First-principles data

When MeOH adsorbed on bare β-Ga2O3(010) (molecularly adsorbed at 0.73 per nm²) is calculated with r2SCAN+rVV10 (remark: the surface is metastable, as it has a lower form), the shortest bond from adsorbate O to surface Ga is 1.95 Å, the shortest hydrogen bond (O-H···O, from the adsorbate's H to the acceptor) is 1.49 Å, the largest change in O-H bond length on adsorption is 0.085 Å, the largest change in C-O bond length on adsorption is 0.024 Å and the largest change in C-H bond length on adsorption is -0.007 Å. We ran r2SCAN+rVV10 on acetic acid on the clean In0.5Ga0.5As(110) surface (molecularly adsorbed at 0.69 per nm²) (remark: the alloy is an ordered stand-in) and found that its shortest bond from adsorbate O to surface Ga is 2.04 Å, its largest change in C-O bond length on adsorption is -0.048 Å, its largest change in O-H bond length on adsorption is 0.031 Å and its largest change in C-C bond length on adsorption is -0.012 Å.